Sr<sub>4</sub>SiGeO<sub>8</sub> in Cmmm by DFT-LDA (remark: doubtful: it includes the strain energy of another functional's geometry) => E<sub>form</sub> -3.08 eV/atom
Ni<sub>5</sub>Cu<sub>3</sub>In<sub>4</sub> in P2/m, neutral copper vacancy defect (VCu) (next to 4 In and 8 Ni), 24-atom supercell, elemental reference states by DFT (PBEsol) => formation enthalpy 1.19 eV
NiAu<sub>5</sub> in C2/m, (100) surface plane, film 17.5 angstroms in thickness by r2SCAN meta-GGA => E<sub>surf</sub> 1.00 J/m²
GdMnSi in P4/nmm, neutral gadolinium vacancy defect (VGd), 24-atom simulation cell by DFT (PBEsol) => N(E) within ~0.4 eV of E<sub>F</sub> 0.909 states/eV per atom, spin polarisation in the vicinity of the Fermi level -21.90 %, total spin magnetic moment of the cell 65.16 Bohr magnetons, maximum spin magnetic moment on a single atom 7.096 Bohr magnetons
KRhTe2 in R3m, (11-20) surface, 8.2 Å film by DFT (PBEsol) => E<sub>surf</sub> 0.57 J/m²
Co<sub>5</sub>Pd<sub>4</sub>Ni<sub>3</sub> in Cm, neutral cobalt vacancy defect (VCo) (next to 6 Co, 5 Ni and 1 Pd), 36-atom simulation cell by r2SCAN meta-GGA => N(E) within ~0.4 eV of E<sub>F</sub> 0.909 states/eV per atom, spin polarisation in the vicinity of the Fermi level -71.46 %, total spin magnetic moment of the cell 37.69 Bohr magnetons, maximum spin magnetic moment on a single atom 2.156 Bohr magnetons
In3Ga4Ge2 in P-62m by r2SCAN meta-GGA => E<sub>form</sub> 0.13 eV/atom
TaRh<sub>3</sub>, (0001) thin film, thickness ≈ 11 Å by SOGGA => N(E) within ~0.2 eV of E<sub>F</sub> 0.960 states/eV per atom
Na<sub>2</sub>BaSiSe<sub>4</sub> in I-42m, (100) surface plane, film 7.4 angstroms in thickness by DFT (PBEsol) => VBM depth below vacuum 5.87 eV
Cs<sub>2</sub>PoCl<sub>2</sub>Br<sub>4</sub> in I4/mmm by HSE06 hybrid DFT => calculated E<sub>g</sub> (direct) 3.828 eV, hole eff. mass (directional harmonic avg.) 1.692 m_e
GeSe (germanium selenide) in Cm, neutral copper in an interstitial position (Cu<sub>i</sub>), supercell of 30 atoms, under germanium-rich conditions by r2SCAN+SOC (remark: doubtful: it includes the strain energy of another functional's geometry) => formation enthalpy 1.02 eV
Ba<sub>2</sub>Sr<sub>2</sub>HfSnS<sub>8</sub> in Pm by HSE06 hybrid DFT => mean atomic volume 29.1 Å³/atom
PrRh3B2 in P6/mmm by DFT (PBEsol) => N(E) within ~0.4 eV of E<sub>F</sub> 1.361 states/eV per atom, spin polarisation in the vicinity of the Fermi level 69.75 %, maximum spin magnetic moment on a single atom 1.873 Bohr magnetons
Nb4Co3 in P6/mmm by HISS => mean atomic volume 14.1 Å³/atom
Bi<sub>2</sub>PoSe<sub>2</sub> in R3m by r2SCAN+D3(BJ) => mean atomic volume 31.2 Å³/atom
VMn5Ga4 in P4/mmm, (110) surface, 6.0 Å film by DFT (PBEsol) (remark: doubtful) => mean nearest-neighbor separation 2.500 Å, slab thickness d between the centres of the outermost atoms 4.701 Å, smallest interatomic separation 2.402 Å
Zr3In, (0001) film, about 10 Å thick, with Pb for the outermost In by r2SCAN meta-GGA => E<sub>vac</sub> − E<sub>F</sub> 4.11 eV
Ti<sub>3</sub>AlCN MAX phase in P-3m1, neutral titanium antisite on the aluminum site (TiAl), 48-atom simulation cell by DFT (PBEsol) => N(E) within ~0.4 eV of E<sub>F</sub> 0.465 states/eV per atom
Sr<sub>2</sub>SeBr<sub>2</sub> in R-3m, two-dimensional (2D) nanosheet, 3 ML by PBEsol+D3(BJ)+SOC => EA 3.31 eV
ZrAgAl in P6<sub>3</sub>/mmc, mercury on the aluminum site (HgAl), site fraction 1/12 by r2SCAN meta-GGA => lattice parameter a 4.578 Å, c 6.174 Å, ⟨d⟩ from the doped site to its 3 NNs 2.729 Å, change in cell volume per atom 0.231 %
karrooite (magnesium dititanate) in Cmcm, carbon on the oxygen site (CO) (next to 2 Mg and 2 Ti), site fraction 1/30 by HSE06 hybrid DFT => lattice parameter a 3.725 Å, b 9.707 Å, c 10.11 Å, ⟨d⟩ from the doped site to its 4 NNs 2.166 Å, change in cell volume per atom 1.340 %
ZnCdHg<sub>2</sub>Te<sub>4</sub> in P-42m by vdW-DF-C09 (remark: doubtful: it includes the strain energy of another functional's geometry) => formation energy referenced to the P-43m phases of ZnHg<sub>3</sub>Te<sub>4</sub> and ZnCd<sub>3</sub>Te<sub>4</sub> -1.108 meV atom⁻¹
SrIn2Bi in Pmmn, (100) surface, 7.3 Å film by vdW-DF2 (remark: doubtful: it includes the strain energy of another functional's geometry) => E<sub>surf</sub> 0.34 J/m²
CoPd<sub>2</sub>Al<sub>3</sub> in P4/mmm, (101) surface plane, film 11.1 angstroms in thickness by HSE06 hybrid DFT => calculated electronic band gap 0.00 eV
B<sub>5</sub>SbAs<sub>4</sub> in R3m, (11-20) surface plane, film 5.2 angstroms in thickness by r2SCAN meta-GGA => mean nearest-neighbor separation 2.061 Å, slab thickness d between the centres of the outermost atoms 4.262 Å, smallest interatomic separation 2.021 Å
HfSc3Zn2Al6 in R3m by r2SCAN meta-GGA => mass per unit volume 4.840 g/cm^3, mean nearest-neighbor separation 2.760 Å, lattice parameter a 5.316 Å, c 25.49 Å, average distance between Sc and its 16 nearest neighbours 3.133 Å, average distance between Hf and its 16 nearest neighbours 3.118 Å
Sc<sub>5</sub>SnBi<sub>4</sub> in I4/m, (100) surface plane, film 9.4 angstroms in thickness by HSE06 hybrid DFT => N(E) within ~0.2 eV of E<sub>F</sub> 0.367 states/eV per atom
CaRuB in P4/nmm by PET-OMat-S (machine-learned potential) (remark: without LO-TO splitting) => ω<sub>max</sub>(Γ) 559 1/cm
GaS2 in P-1, sheet, 2 layers by HISS => EA 3.42 eV
PtTe<sub>5</sub>, (100) thin film, thickness ≈ 10 Å by DFT (PBEsol) => E<sub>vac</sub> − E<sub>F</sub> 4.68 eV
CuFeBr2I2 in P1 by r2SCAN meta-GGA => maximum spin magnetic moment on a single atom 3.727 Bohr magnetons
Ta3V2N5 in P-6m2, neutral N vacancy (site 3 of 3), 40-atom cell by rev-vdW-DF2 => N(E) within ~0.4 eV of E<sub>F</sub> 0.203 states/eV per atom